compound, space group, case, functional, calculated VBM–CBM gap [eV]
rhombohedral VTlF₂ (112̄0), "R3̄m, no. 166", 6.5-Å-thick slab, PBEsol+DMFT, 0.00